| formula | symmetry | case | method | remark | result |
|---|---|---|---|---|---|
| Sc5AsSe4 | Immm, no. 71 | - | MGGAC | - | DOS near E_F (about ±0.2 eV) 0.486 states/eV per atom |
| SnCs2Cl4Br2 | I4/mmm, no. 139 | - | DFT (PBEsol) | doubtful | reciprocal of the direction-averaged inverse hole effective mass 1.314 m_e |
| MgRu2Ge2 | I4/mmm | (100) surface, 6.3 Å film | r2SCAN+SOC | doubtful: it includes the strain energy of another functional's geometry | surface energy γ 1.80 J m⁻² |
| V2NiS4 | C2/m, no. 12 | - | DFT (PBEsol) | - | enthalpy of formation -0.94 eV atom⁻¹ |
| Ni4MgSb | F-43m, no. 216 | silver substitutional on magnesium, 1 in every 4 substituted | r2SCAN meta-GGA | - | unit-cell edge length a 6.814 Å; average distance from the dopant site to its 16 nearest neighbors 2.863 Å; relative change in volume per atom 0.322 % |
| AgPt6Hf | P4/mmm, no. 123 | neutral hafnium monovacancy, 32-atom supercell, referenced to the pure elements | r2SCAN meta-GGA | - | formation energy 5.78 eV |
| AlGa3InP5 | Imm2, no. 44 | - | PET-MAD-S 1.6 (machine-learned potential) | - | compression modulus 76 GPa |
| (10-11) Ca2BaP2 surface | P-3m1, no. 164 | 14.5 Å thick film | HSE06 hybrid DFT | - | surface energy γ 0.48 J m⁻² |
| TaSn2VSe8 | P2/m, no. 10 | bismuth substitutional on selenium (next to 1 Sn and 2 Ta), 1 in every 16 substituted | SevenNet-l3i5 (machine-learned potential) | doubtful: it includes the strain energy of another functional's geometry | ΔE_sub 1.44 eV |
| Pd3Au8 | C2/m | Hg substituting for Au (site 3 of 4), 1 in 24 | HSE06 hybrid DFT | - | DOS near E_F (about ±0.4 eV) 0.235 states/eV per atom |
| Au3SrBa2O6 | C2/m, no. 12 | - | DFT-LDA | - | DOS near E_F (about ±0.4 eV) 1.097 states/eV per atom |
| InAg | P6/mmm, no. 191 | gold substitutional on silver, 1 in every 18 substituted | PET-MAD-S 1.6 (machine-learned potential) | - | ΔE_sub -0.41 eV |
| TeSO4 | Ima2, no. 46 | - | r2SCAN meta-GGA | - | volume per atom 14.9 Å³/atom |
| Ge2PtSe2Te2 | - | gallium substitutional on germanium in a sheet, 1 in every 10 substituted | r2SCAN meta-GGA | - | computed largest eigenvalue gap in the neighborhood of the Fermi level 0.958 eV; computed highest occupied to lowest unoccupied eigenvalue gap 0.000 eV |
| YPt6B2 | P-31m | C substituting for B, 1 in 6 | r2SCAN meta-GGA | - | DOS near E_F (about ±0.4 eV) 0.290 states/eV per atom |
| ZnPd2Fe | - | (110) film, about 8 Å thick, with silver in place of the outermost zinc | vdW-DF-cx | doubtful | spin polarisation near the Fermi level -48.88 % |